Computed values

| formula | case | functional | remark | segregation energy from the sixth atomic layer to the top atomic layer, negative if favourable [eV] | segregation energy from the 6th to the 2nd atomic layer, negative if favorable [eV] | ΔE_seg from layer 6 to layer 3, negative when the atom prefers layer 3 [eV] | segregation energy from layer 6 to layer 4, negative if favorable [eV] |
|---|---|---|---|---|---|---|---|
| clean GaAs (110) facet | neutral Mg atom on Ga's site, periodic surface cell, 1.35 nm² | RPBE//r²SCAN+rVV10 | r2SCAN+rVV10 missed its lab check | -0.06 | -0.18 | 0.02 | -0.01 |
| clean InP (110) facet | neutral Ga atom on In's site, periodic surface cell, 1.47 nm² | ωB97M-V//r²SCAN+rVV10 | r2SCAN+rVV10 missed its lab check | -0.01 | -0.02 | -0.01 | -0.01 |